Calculated properties

According to OFR2, HfSc$_{2}$B$_{6}$ (P6/mmm) has an energy of formation of -0.95 eV per atom.
According to HSE, ordered Sc$_{0.6}$Al$_{0.4}$N (I4/mmm) (remark: doubtful: it includes the strain energy of another functional's geometry) has an energy of formation of -1.67 eV per atom.
According to GGA-PBEsol, In$_{4}$AsN$_{2}$P (Cm) has an energy of formation of 0.08 eV per atom.
At the GGA-PBEsol level, MgPb$_{4}$TeS$_{3}$Se (Cm) shows an energy of formation of -0.63 eV per atom.
According to r2SCAN+SOC, Sc$_{2}$GaP (R-3m) has an energy of formation of -1.08 eV per atom.
At the vdW-DF2 level, HfZrMoRh (P4mm) (remark: doubtful: it includes the strain energy of another functional's geometry) shows an energy of formation of -0.48 eV per atom.
According to r2SCAN+D4, Ba$_{2}$HgIn (Fm-3m) has an energy of formation of -0.56 eV per atom.
At the SevenNet-0 (machine-learned potential) level, ScTiP$_{2}$ (P4/mmm) shows an energy of formation of -1.32 eV per atom.
At the TM level, TiRuAl (Cmcm) (remark: doubtful: it includes the strain energy of another functional's geometry) shows an energy of formation of -0.52 eV per atom.
At the PET-MAD-S 1.6 (machine-learned potential) level, ZrGaAl (Pmma) (remark: doubtful: it relaxed to a cell whose proportions differ from the given one's by over 8%) shows an energy of formation of -0.53 eV per atom.
According to r²SCAN, ordered Zn$_{2}$Ga$_{0.5}$Al$_{0.5}$ (Pmmm) has an energy of formation of 0.06 eV per atom.
At the r2SCAN+D4 level, InGa3AlSb5 (Imm2) shows an energy of formation of -0.21 eV per atom.
According to DFT-LDA, Cd2SiTe4 (I-42m) has an energy of formation of -0.20 eV per atom.
At the r²SCAN level, YTi$_{2}$InC (P4/mmm) shows an energy of formation of -0.55 eV per atom.
According to DFT-LDA, In5Al2AsSb6 (R3m) (remark: doubtful: it includes the strain energy of another functional's geometry) has an energy of formation of -0.13 eV per atom.
According to MACE-MPA-0 (machine-learned potential), Al2Ga3N3O3 (Pmm2) has an energy of formation of -1.55 eV per atom.